DFT results

We ran PBEsol on HSE06 geometries on W_i in GaAs (gallium monoarsenide) (charge +2, spin 1, about C3v symmetry, nucleus: As with 4 Ga at 2.46 to 2.55 Å and 1 W at 2.85 Å, 2.85 Å from the atom with the most spin, mean of 3 alike) and found that its ⁷⁵As nuclear quadrupole coupling constant is 56.3 MHz and its net spin within the atom's Voronoi cell is 0.032 electrons.